DFT results

amorphous In-Ga-O with In:Ga = 1:5, Ga atom (bonded to 4 O; to 5 O without the defect; 2.96 Å from the defect) at interstitial H (charge -1; as a hydroxyl; nearest metals Ga at 2.5 Å, Ga at 2.5 Å, Ga at 2.7 Å, Ga at 3.0 Å and Ga at 3.1 Å)
functional: HSE06 on r²SCAN geometries
remark: such values missed their lab check; a learned potential made the glass; metals trap two of the electrons, and in HSE06 such forms are almost never as stable as charge +1; includes a lasting rearrangement of the glass
quadrupole coupling C_Q of ⁷¹Ga: 14.1 MHz

gaseous CoCp(CO), name: carbonyl(cyclopentadienyl)cobalt
functional: ωB97M-V//ωB97X-D3(BJ)
remark: spin-contaminated
Co 3d share of the extra electron's orbital in the relaxed anion: 68 %
Co 4s share of the extra electron's orbital in the relaxed anion: 22 %
C 2p share of the extra electron's orbital in the relaxed anion: 4 %
root-mean-square radius of the extra electron's orbital in the relaxed anion: 1.3 Å

gaseous Mo(CO)(NO), name: carbonyl(nitrosyl)molybdenum
functional: CCSD(T)//ωB97X-D3(BJ)
remark: not checked against measurements; a ground state's spin is unsure; spin-contaminated
vertical ionization energy: 7.47 eV
adiabatic ionization energy: 7.23 eV
vertical electron affinity: 1.39 eV
adiabatic electron affinity: 1.47 eV

gas-phase reaction CH3F → CHF + H2
functional: ωB97M-V
remark: this method missed its lab check on main-group barriers
activation enthalpy at 298 K (one step): 396.4 kJ/mol
activation entropy at 298 K and 1 bar (one step): 22 J/(mol K)

SiC [P6_3mc, no. 186], Ge_C at the (0001) double Shockley stacking fault (2SSF) of type (6,2), 4H polytype, Zhdanov notation read towards the Si face, charge state 0
functional: PBEsol on rescaled r²SCAN geometries (VASP)
remark: not checked against measurements
segregation energy (on the site nearest the fault plane, negative if bound, from the bulk's cubic site): 0.027 eV
segregation energy (on the lowest site near the fault, negative if bound, from the bulk's cubic site): 0.015 eV

alpha-Al2O3 [R-3c, no. 167], Se_O defect, spin-polarized, total moment 0 μB at charge state +4 and 1 μB at charge state +3
functional: DFT-r2SCAN
remark: it has rearranged away from the named sites; one charge is never the lowest (negative U); an unsure charge correction
mass-weighted displacement ΔQ between the charge states (+4/+3): 3.24 amu^½ Å
largest displacement of an atom between the charge states (+4/+3): 0.31 Å

α-quartz SiO2(0001) with a surface F density of 9.7 nm⁻², etch step (*O)SiF3 + CF2(g) → SiF3-CF2-*O (CF2 inserting into the Si-O back bond; once the site has reacted with 1 HF), lateral cell size: 1.44 nm²
functional: r²SCAN+rVV10
change in the cell's outward dipole (at the transition state, from the surface before the step): 0.21 e Å
change in the cell's outward dipole (with the products adsorbed, from the surface before the step): -0.13 e Å

Si dangling bond (two Si and one O back bonds) near the interface of HfO2 on Si(001) with a SiO2 interlayer, 0.6 Å into the Si from interface 1, the upper (001) face of Si against SiO2, total charge +1, reaction: Si-H + H on an anion → bare Si + H2
functional: DFT-r2SCAN
remark: one path at one site in one model; the same calculation in HSE06 missed its lab check
energy of the initial state relative to the neutral dangling bond alone, H2 in the gas and a hole at the valence edge of Si: -0.07 eV
energy of the transition state relative to the neutral dangling bond alone, H2 in the gas and a hole at the valence edge of Si: 0.14 eV
energy of the final state relative to the neutral dangling bond alone, H2 in the gas and a hole at the valence edge of Si: -0.10 eV

pair of neutral Kr and In atoms in vacuum, lowest-energy electronic state found
functional: scalar-relativistic r²SCAN
energy of the next electron configuration found above the lowest (0.3 Å apart): 0.75 eV
energy of the next electron configuration found above the lowest (0.35 Å apart): 0.34 eV
energy of the next electron configuration found above the lowest (0.45 Å apart): 0.46 eV
energy of the next electron configuration found above the lowest (0.5 Å apart): 0.86 eV
energy of the next electron configuration found above the lowest (0.6 Å apart): 0.04 eV
energy of the next electron configuration found above the lowest (0.7 Å apart): 0.32 eV

beta-Ga2O3, As_O defect, O site with 4 Ga ligands, mean bond length 2.01 Å, net spin moment 0 μB when the charge is +5 and 1 μB when it is +4
functional: DD-r²SCAN
remark: it has rearranged away from the named sites; the same atoms are lower as another defect; one charge is never the lowest (negative U); an unsure charge correction; the host also self-traps holes; such values missed their lab check
vertical emission energy if radiative (hole capture at charge +4): 0.95 eV

the reaction CH2CH* + O* → C2H2* + OH* on Cu(111)
functional: harmonic transition-state theory on rev-vdW-DF2
remark: this method missed its lab check on barriers
log10 of the forward rate constant in s⁻¹ (200 °C, per site at unit coverages): 5.1
log10 of the forward rate constant in s⁻¹ (300 °C, per site at unit coverages): 6.4
log10 of the forward rate constant in s⁻¹ (400 °C, per site at unit coverages): 7.4
log10 of the backward rate constant in s⁻¹ (300 °C, per site at unit coverages): 1.7

an O vacancy near the interface of amorphous Al2O3 on amorphous In3GaZn2O8, 2.0 Å into the amorphous Al2O3 from interface 1, at a site bonded to 2 Al + 1 In
functional: TASK
remark: one site in one model; a nearby site is lower; a lower state of another sort isn't counted; includes a wider rearrangement of the stack; not converged with the cell's size; a lower structure may be missing; the same calculation in HSE06 missed its lab check
effective correlation energy U (charge +1): -0.52 eV

Lu-Ru compound Lu3Ru [Pnma, no. 62], r2SCAN-optimized geometry with lattice parameters c < a < b
functional: LAK + Boltzmann transport with a constant mean free path
remark: the same calculation in r2SCAN missed its lab check
ordinary weak-field Hall coefficient at 295 K (negative if electron-like) (field along a): -7.03 ×10⁻¹⁰ m³/C
ordinary weak-field Hall coefficient at 295 K (negative if electron-like) (field along b): -16.5 ×10⁻¹⁰ m³/C
ordinary weak-field Hall coefficient at 295 K (negative if electron-like) (field along c): -1.53 ×10⁻¹⁰ m³/C
ordinary weak-field Hall coefficient at 295 K (negative if electron-like) (averaged over directions): -8.34 ×10⁻¹⁰ m³/C

silicon dangling bond back-bonded to three nitrogen atoms near the interface of Si3N4 on polar Al0.25Ga0.75N faces, 1.0 Å into the amorphous Si3N4 from interface 2, the N face, (000-1), of Al0.25Ga0.75N against Si3N4, total charge 0, reaction: among the atoms of Si• + HCl, a step that breaks N-Si and Si-H and forms N-H and Si-Cl
functional: RPBE
remark: one path at one site in one model; a more direct path may be much lower; not checked against measurements
energy of the transition state relative to the neutral dangling bond alone and HCl in the gas: 2.21 eV

B-doped layered hexagonal Al0.67Sc0.33N (8.33% of cation sites, layers held flat), lattice-matched in plane to wurtzite (0001), biaxially strained by +1%, one SQS supercell (Al28Sc16B4N48)
functional: r²SCAN+rVV10
effective coordination number of Al: 3.7
mean bond length of Al: 1.895 Å
effective coordination number of Sc: 4.4
mean bond length of Sc: 2.080 Å
effective coordination number of B: 2.7
mean bond length of B: 1.478 Å

fragmentation of a C6 chain adsorbed on Rh(211) into surface-bound CCCC and C2, chain-C6: a chain of bare carbon atoms
functional: RPBE//rev-vdW-DF2
remark: not checked against measurements
reaction energy (each species adsorbed separately): -0.72 eV